Calculated properties

r2SCAN predicts that orthorhombic Na₂Bi₂SO₃ [Imm2] has a volume per atom of 20.1 Å³/atom.
In the lab, MoN (phase not stated) shows a work function of 5.33 eV (capacitor top electrode material). PBE predicts that a WC-type MoN(112̄0) slab (t_film = 5.7 Å) has a work function Φ of 4.34 eV.
Experiment gives Al0.5In0.5P (alloy, F-43m) a smallest direct gap of 2.61 eV (film, 6e+17 carriers per cm³, p-type cladding layer in laser structure, photoreflectance). HSE06@PBE gives an orthorhombic InAlP₂(100) slab [Pmn2₁] (t_film = 6.0 Å) a computed band gap E_g of 1.86 eV.
r2SCAN predicts that a Si-for-P substitution (Si_P) (next to 4 Nb and 2 Ta) in monoclinic Ta₂Nb₂AsP₃ [C2] (dopant: Si, 8.33%) has a cell length a of 4.765 angstrom, a cell length b of 11.48 angstrom, a cell length c of 4.765 angstrom, a mean distance between the dopant and its 6 nearest neighbours of 2.597 angstrom and a relative change in volume per atom of 0.357 %.
RPBE gives trigonal ScInGaN₃ [P3m1] a CBM effective mass of 0.39 m₀.
HSE06@PBE predicts that an atomically thin sheet of monoclinic Sb₂SeTe₂ [Pm] (1-layer slab) (remark: doubtful) has an electron affinity of 4.20 eV.
r2SCAN gives the (010) surface of AlTaO4 [Pbcn] (11.3 Å film) a valence band maximum below the vacuum level of 7.37 eV.
In the lab, HfTiO4 (orthorhombic, Pbcn) shows an optical gap of 3.42 eV (film, annealed, indirect allowed transition, XPS Hf:Ti 0.38:0.62, optical absorption). HSE06 gives orthorhombic HfTiO₄ [P2₁2₁2] a computed band gap E_g of 4.32 eV.
optB88-vdW predicts that a tetragonal SnSb(100) slab [I4̄m2] (t_film = 15.1 Å) has a work function Φ of 4.30 eV.
WC predicts that Li2Ge2O5 [Ccc2] (remark: doubtful: it includes the strain energy of another functional's geometry) has a heat of formation of -1.76 eV per atom.
PBEsol predicts that a neutral Ta vacancy (site 1 of 2) in TaNb2P3 [Cm] (36-atom cell) has a mean outward relaxation of the nearest neighbours around the defect of -0.051 angstrom and a maximum change in position of a host atom of 0.089 angstrom.
GFN1-xTB (tight binding) gives zinc-blende SiGe a volume per atom of 23.1 Å³/atom.
LDA gives a Co-for-Cr substitution (Co_Cr) in rhombohedral CrCl₃ [R3̄] (site fraction 1/8) a total spin moment m_s of the cell of 3 μ_B and a highest spin magnetic moment among all atomic sites of 2.749 μ_B.
PBE predicts that an orthorhombic In₂TeS(110) slab [Pmn2₁] (t_film = 7.8 Å) has an electron affinity of 4.61 eV.
PBE predicts that Sb substituting for P in Na3PSe4 [P-421c] (1 in 4) has a substitution energy E_sub of 0.31 eV.
LDA predicts that cubic CsTlSnCl₆ [F4̄3m] has a CBM effective mass of 0.34 m₀.